Calculated properties

According to r²SCAN+rVV10, the reaction Ru(dmbd)(CO)3 → Ru(dmbd)(CO)2* + CO* (dissociative adsorption; dmbd = 2,3-dimethylbutadiene) on pristine TiN(100) surface (in-plane supercell area 1.16 nm²) has a q_Bader of the reacting Ti atom at the TS of 1.85 e, a q_Bader of the reacting N atom at the TS of -1.71 e, a q_Bader of the reacting Ru atom at the TS of 0.73 e and a q_Bader of the reacting C atom at the TS of 0.62 e.